DFT results

amorphous InGaZnO4 of low density (5.24 g/cm³), Zn atom (neighbours O at 1.90, 1.97 and 1.98 Å; H at 1.72 Å; nearest metal Ga at 3.01 Å; 1.72 Å from the defect) at an O vacancy holding two H (charge 0; as two H on metals; the missing O was bonded to 1 In, 1 Ga and 1 Zn; nearest metals Ga at 1.7 Å, Zn at 2.0 Å, In at 2.6 Å, Zn at 3.0 Å and In at 3.6 Å) by HSE06 on r2SCAN geometries (remark: such values missed their lab check; a learned potential made the glass; includes a lasting rearrangement of the glass) → ⁶⁷Zn C_Q -15.7 MHz, electric field gradient asymmetry parameter 0.44
amorphous Ga-Zn mixed oxide with a molar Ga-to-Zn ratio of 1:1, Zn atom (bonded to 4 O; 3.26 Å from the defect) at an O vacancy with one H 2.4 Å away (charge -1; as H on metal; the missing O was bonded to 1 Ga and 2 Zn; the metals nearest to the vacant site are Ga at 1.4 Å, Zn at 1.6 Å, Zn at 1.7 Å, Ga at 3.3 Å and Ga at 3.4 Å) by HSE06 on r2SCAN geometries (remark: such values missed their lab check; a learned potential made the glass; metals trap two of the electrons) → ⁶⁷Zn C_Q 36.3 MHz
amorphous In-Zn oxide (In:Zn = 1:2), Zn atom (bonded to 4 O; 3.99 Å from the defect) at an O vacancy holding two H (charge +2; as one H on metal and a hydroxyl; the missing O was bonded to 2 In and 1 Zn; nearest metals Zn at 1.9 Å, In at 2.0 Å, In at 2.0 Å, In at 3.2 Å and Zn at 3.9 Å) by DFT-r2SCAN (remark: such values missed their lab check; a learned potential made the glass) → ⁶⁷Zn C_Q 20.7 MHz, electric field gradient asymmetry parameter 0.65
amorphous Ga-Zn mixed oxide with a molar Ga-to-Zn ratio of 1:5, Zn atom (neighbours O at 1.88, 1.89 and 1.93 Å; nearest metal Zn at 2.64 Å; 2.19 Å from the defect) at an O vacancy (charge +2; the missing O was bonded to 1 Ga and 2 Zn; nearest metals Zn at 2.2 Å, Zn at 2.3 Å, Ga at 2.7 Å, Ga at 3.1 Å and Zn at 3.3 Å) by LAK on r2SCAN geometries (remark: such values missed their lab check; a learned potential made the glass; includes a lasting rearrangement of the glass) → ⁶⁷Zn C_Q 53.8 MHz, electric field gradient asymmetry parameter 0.04
amorphous In-Ga-Zn-O (In:Ga:Zn = 5:1:6), Zn atom (bonded to 4 O; to 5 O without the defect; 2.35 Å from the defect) at an O vacancy (charge 0; the missing O was bonded to 2 In and 2 Zn; nearest metals In at 1.6 Å, In at 1.9 Å, Zn at 2.3 Å, Zn at 2.7 Å and Zn at 2.9 Å) by HSE06 on r2SCAN geometries (remark: such values missed their lab check; a learned potential made the glass) → ⁶⁷Zn C_Q 21.7 MHz
amorphous In-Ga-Zn-O (In:Ga:Zn = 1:3:2), Zn atom (neighbours O at 1.97, 2.02 and 2.12 Å; H at 1.61 Å; nearest metal Ga at 2.86 Å; 1.61 Å from the defect) at an O vacancy holding two H (charge 0; as two H on metals; the missing O was bonded to 1 Ga and 3 Zn; nearest metals Zn at 1.7 Å, Zn at 2.0 Å, Ga at 2.3 Å, Zn at 2.9 Å and Ga at 3.2 Å) by DFT-r2SCAN (remark: such values missed their lab check; a learned potential made the glass; the sign means little, as η is near 1) → ⁶⁷Zn C_Q -21.8 MHz, electric field gradient asymmetry parameter 0.96
amorphous In-Ga-Zn-O (In:Ga:Zn = 1:3:6), Zn atom (bonded to 4 O; 3.14 Å from the defect) at interstitial H (charge -1; as a hydroxyl; nearest metals Zn at 2.4 Å, Ga at 2.4 Å, Ga at 2.6 Å, Ga at 2.8 Å and Zn at 3.1 Å) by LAK on r2SCAN geometries (remark: such values missed their lab check; a learned potential made the glass; metals trap two of the electrons, and in HSE06 such forms are almost never as stable as charge +1) → ⁶⁷Zn C_Q -14.2 MHz
amorphous Ga-Zn mixed oxide with a molar Ga-to-Zn ratio of 1:2, Zn atom (bonded to 5 O; to 4 O without the defect; 2.75 Å from the defect) at interstitial H (charge +1; as a hydroxyl; nearest metals Zn at 2.4 Å, Zn at 2.5 Å, Ga at 2.6 Å, Zn at 2.7 Å and Ga at 3.4 Å) by HSE06 on r2SCAN geometries (remark: such values missed their lab check; a learned potential made the glass; includes a lasting rearrangement of the glass) → ⁶⁷Zn C_Q -7.0 MHz
amorphous In-Zn oxide (In:Zn = 1:5), Zn atom (bonded to 4 O; 2.68 Å from the defect) at an O vacancy holding two H (charge 0; as two H on metals; the missing O was bonded to 4 Zn; nearest metals Zn at 1.9 Å, Zn at 1.9 Å, Zn at 2.3 Å, Zn at 2.4 Å and Zn at 3.1 Å) by DFT-r2SCAN (remark: such values missed their lab check; a learned potential made the glass) → ⁶⁷Zn C_Q 26.8 MHz, electric field gradient asymmetry parameter 0.63
amorphous In-Ga-Zn-O (In:Ga:Zn = 4:1:1), Zn atom (bonded to 4 O at 1.97 to 2.02 Å), no defects, quench #5 by r2SCAN with semicore states (remark: such values missed their lab check; a learned potential made the glass) → ⁶⁷Zn C_Q 9.2 MHz
amorphous In-Zn mixed oxide with a molar In-to-Zn ratio of 2:1, Zn atom (bonded to 5 O; 3.46 Å from the defect) at interstitial H (charge -1; as H on metal; nearest metals In at 1.8 Å, Zn at 2.2 Å, Zn at 2.5 Å, In at 2.7 Å and In at 3.0 Å) by LAK on r2SCAN geometries (remark: such values missed their lab check; a learned potential made the glass; usually not the lowest form at this charge; includes a lasting rearrangement of the glass) → ⁶⁷Zn C_Q 13.7 MHz
amorphous In-Zn mixed oxide with a molar In-to-Zn ratio of 1:3, Zn atom (bonded to 4 O; 2.34 Å from the defect) at two interstitial H from a split H2 (charge 0; as one H on metal and a hydroxyl; the metals nearest to either H are Zn at 1.6 Å, Zn at 2.3 Å, Zn at 2.4 Å, Zn at 2.4 Å and Zn at 2.6 Å) by DFT-r2SCAN (remark: such values missed their lab check; a learned potential made the glass) → ⁶⁷Zn C_Q 25.7 MHz, electric field gradient asymmetry parameter 0.74
amorphous In-Ga-Zn oxide (In:Ga:Zn = 3:2:1), Zn atom (bonded to 4 O; 3.57 Å from the defect) at interstitial H (charge -1; as H on metal; nearest metals In at 1.8 Å, In at 2.2 Å, Ga at 3.0 Å, Zn at 3.6 Å and In at 3.7 Å) by DFT-r2SCAN (remark: such values missed their lab check; a learned potential made the glass; usually not the lowest form at this charge; includes a lasting rearrangement of the glass) → ⁶⁷Zn C_Q 20.9 MHz, electric field gradient asymmetry parameter 0.71
amorphous In-Ga-Zn-O (In:Ga:Zn = 1:4:1), Zn atom (bonded to 4 O; 3.19 Å from the defect) at an O vacancy holding two H (charge +2; as one H on metal and a hydroxyl; the missing O was bonded to 1 In, 1 Ga and 1 Zn; nearest metals Ga at 2.1 Å, Zn at 2.2 Å, In at 2.7 Å, Ga at 2.8 Å and Zn at 3.1 Å) by DFT-r2SCAN (remark: such values missed their lab check; a learned potential made the glass) → ⁶⁷Zn C_Q 8.8 MHz, electric field gradient asymmetry parameter 0.35
amorphous In-Ga-Zn-O (In:Ga:Zn = 2:1:3), Zn atom (bonded to 4 O; 2.42 Å from the defect) at interstitial H (charge +1; as a hydroxyl; nearest metals Zn at 2.4 Å, Zn at 2.5 Å, Zn at 2.6 Å, Ga at 2.9 Å and Zn at 3.2 Å) by DFT-r2SCAN (remark: such values missed their lab check; a learned potential made the glass; includes a lasting rearrangement of the glass) → ⁶⁷Zn C_Q -10.9 MHz, electric field gradient asymmetry parameter 0.81
amorphous In-Ga-Zn-O (In:Ga:Zn = 10:1:1), Zn atom (bonded to 4 O; 2.15 Å from the defect) at an O vacancy holding two H (charge 0; as two H on metals; the missing O was bonded to 2 Ga and 1 Zn; nearest metals Ga at 1.6 Å, Ga at 2.1 Å, Zn at 2.1 Å, Ga at 3.2 Å and In at 3.5 Å) by HSE06 on r2SCAN geometries (remark: such values missed their lab check; a learned potential made the glass; includes a lasting rearrangement of the glass) → ⁶⁷Zn C_Q 23.6 MHz
amorphous In-Ga-Zn oxide (In:Ga:Zn = 1:1:2), Zn atom (bonded to 5 O; 3.22 Å from the defect) at an O vacancy holding one H (charge +1; as H on metal; the missing O was bonded to 2 Ga and 1 Zn; nearest metals Ga at 1.8 Å, Zn at 2.2 Å, Ga at 2.9 Å, Zn at 3.1 Å and Zn at 3.2 Å) by HSE06 on r2SCAN geometries (remark: such values missed their lab check; a learned potential made the glass; includes a lasting rearrangement of the glass) → ⁶⁷Zn C_Q -28.5 MHz
amorphous In-Ga-Zn-O (In:Ga:Zn = 2:3:1), Zn atom (bonded to 4 O; 3.25 Å from the defect) at interstitial H (charge -1; as a hydroxyl; nearest metals Ga at 2.1 Å, Ga at 2.3 Å, In at 2.4 Å, Zn at 2.7 Å and Zn at 3.2 Å) by HSE06 on r2SCAN geometries (remark: such values missed their lab check; a learned potential made the glass; the structure isn't a minimum in HSE06; metals trap two of the electrons, and in HSE06 such forms are almost never as stable as charge +1) → ⁶⁷Zn C_Q 18.3 MHz
amorphous Ga-Zn oxide (Ga:Zn = 2:1), Zn atom (bonded to 5 O; to 6 O without the defect; 3.72 Å from the defect) at interstitial H (charge -1; as a hydroxyl; nearest metals Ga at 2.5 Å, Zn at 2.5 Å, Zn at 2.5 Å, Zn at 2.6 Å and Ga at 2.7 Å) by HSE06 on r2SCAN geometries (remark: such values missed their lab check; a learned potential made the glass; metals trap two of the electrons; includes a lasting rearrangement of the glass) → ⁶⁷Zn C_Q 23.6 MHz
amorphous In-Ga-Zn-O (In:Ga:Zn = 2:1:2), Zn atom (neighbours O at 1.85, 1.86 and 1.99 Å; nearest metal Zn at 2.86 Å; 1.99 Å from the defect) at an O vacancy (charge +2; the missing O was bonded to 3 In and 1 Zn; nearest metals Zn at 2.0 Å, In at 2.2 Å, In at 2.6 Å, Zn at 2.8 Å and In at 3.2 Å) by LAK on r2SCAN geometries (remark: such values missed their lab check; a learned potential made the glass) → ⁶⁷Zn C_Q 52.8 MHz, electric field gradient asymmetry parameter 0.57
amorphous In-Ga-Zn-O (In:Ga:Zn = 3:1:2), Zn atom (bonded to 4 O; 2.64 Å from the defect) at interstitial H (charge -1; as a hydroxyl; nearest metals Zn at 2.6 Å, In at 2.8 Å, Ga at 2.8 Å, In at 2.8 Å and Zn at 2.9 Å) by LAK on r2SCAN geometries (remark: such values missed their lab check; a learned potential made the glass; it may ionize in a larger cell; metals trap two of the electrons, and in HSE06 such forms are almost never as stable as charge +1) → ⁶⁷Zn C_Q -27.9 MHz
amorphous In-Ga-Zn-O (In:Ga:Zn = 5:1:3), Zn atom (bonded to 4 O; 3.43 Å from the defect) at an O vacancy holding two H (charge 0; as two H on metals; the missing O was bonded to 2 In, 1 Ga and 1 Zn; nearest metals Zn at 2.1 Å, Ga at 2.1 Å, In at 2.2 Å, In at 2.3 Å and In at 3.4 Å) by LAK on r2SCAN geometries (remark: such values missed their lab check; a learned potential made the glass) → ⁶⁷Zn C_Q -28.0 MHz
amorphous Ga-Zn mixed oxide with a molar Ga-to-Zn ratio of 5:1, Zn atom (bonded to 4 O; 3.38 Å from the defect) at an O vacancy (charge +2; the missing O was bonded to 2 Ga and 1 Zn; nearest metals Zn at 2.1 Å, Ga at 2.4 Å, Ga at 2.6 Å, Ga at 2.9 Å and Ga at 3.2 Å) by LAK on r2SCAN geometries (remark: such values missed their lab check; a learned potential made the glass) → ⁶⁷Zn C_Q 43.4 MHz